Calculated properties

| crystal | symmetry | functional | remark | enthalpy of mixing ΔH_mix from the R-3m end members Rb2Sn2O3 and K2Sn2O3 [meV atom⁻¹] |
|---|---|---|---|---|
| rhombohedral KRbSn2O3 | R-3m, No. 166 | GGA-PBE | doubtful: the cell and its end members may not have kept one structure | 2.343 |